First-principles data

AM05 gives Y2Pd3CuGa4 (P-4m2) a density of states within about 0.4 eV of the Fermi level of 0.559 states/eV per atom.